DFT results

Calculations on LiSn2Te3 (P-3m1, trigonal) with r2SCAN+rVV10, from the optical spectrum yield a Drude plasma energy ħω_p of 3.34 eV. Calculations on HfZr2 (P6/mmm, hexagonal) with r2SCAN, from the optical spectrum yield a Drude plasma energy ħω_p of 3.81 eV. With r2SCAN, from the optical spectrum, we obtain for Sc5GeTe5 (C2/m, monoclinic) a Drude plasma energy ħω_p of 2.49 eV. With r2SCAN, from the optical spectrum, we obtain for Nb2RuB2 (P4/mnc, tetragonal) a Drude plasma energy ħω_p of 3.10 eV. With r2SCAN, from the optical spectrum, we obtain for epsilon1-Cu3Ge a Drude plasma energy ħω_p of 7.06 eV. With PBEsol, from the optical spectrum, we obtain for TiNb3C4 (Cmmm, orthorhombic) (wavelength: 555, thickness: 200) a Drude plasma energy ħω_p of 6.38 eV. Calculations on Sc3P2Te (Immm) with r2SCAN, from the optical spectrum yield a Drude plasma energy ħω_p of 3.79 eV. With r2SCAN, from the optical spectrum, we obtain for Ti5FeSb2 (I4/mcm) a Drude plasma energy ħω_p of 2.55 eV. Calculations on Fe2Co3 (I4/mmm, tetragonal) with r2SCAN, from the optical spectrum yield a Drude plasma energy ħω_p of 6.99 eV. Calculations on TiTaMo (I4mm, tetragonal) with r2SCAN, from the optical spectrum yield a Drude plasma energy ħω_p of 5.39 eV. Calculations on Y6Ga2Al (Immm, orthorhombic) with r2SCAN, from the optical spectrum yield a Drude plasma energy ħω_p of 1.25 eV. Calculations on Rh2HfSi (Cmcm, orthorhombic) with r2SCAN, from the optical spectrum yield a Drude plasma energy ħω_p of 3.81 eV. With r2SCAN, from the optical spectrum, we obtain for Ni4GeSi3 (P2_1/m, monoclinic) a Drude plasma energy ħω_p of 5.28 eV. With r2SCAN+rVV10, from the optical spectrum, we obtain for Ti5C4N (R-3m, rhombohedral) a Drude plasma energy ħω_p of 4.24 eV. Calculations on Sc5TaC4 (C2/m, monoclinic) with r2SCAN, from the optical spectrum yield a Drude plasma energy ħω_p of 1.87 eV. Calculations on Pr4SiSe3 (I4/mmm) with r2SCAN+rVV10, from the optical spectrum yield a Drude plasma energy ħω_p of 4.12 eV. Calculations on Hf2NbSn (Cmcm, orthorhombic) with r2SCAN, from the optical spectrum yield a Drude plasma energy ħω_p of 3.15 eV. Calculations on PrGa (Cmcm, orthorhombic) with r2SCAN, from the optical spectrum yield a Drude plasma energy ħω_p of 2.94 eV. Calculations on ZrSi2-type LuGe2 with r2SCAN, from the optical spectrum yield a Drude plasma energy ħω_p of 5.77 eV. Calculations on Sc4Bi3Te (Cmmm, orthorhombic) with r2SCAN, from the optical spectrum yield a Drude plasma energy ħω_p of 3.23 eV. With r2SCAN, from the optical spectrum, we obtain for MgZrBi (P4/nmm, tetragonal) a Drude plasma energy ħω_p of 2.89 eV. With PBEsol, from the optical spectrum, we obtain for LiMgPtGe (F-43m, cubic) (wavelength: 633, thickness: 10) a Drude plasma energy ħω_p of 6.27 eV. With r2SCAN+rVV10, from the optical spectrum, we obtain for Hg5Pb (Pmmn, orthorhombic) a Drude plasma energy ħω_p of 6.38 eV. With r2SCAN, from the optical spectrum, we obtain for Pd32Ga3Te9 (R3, rhombohedral) a Drude plasma energy ħω_p of 1.37 eV.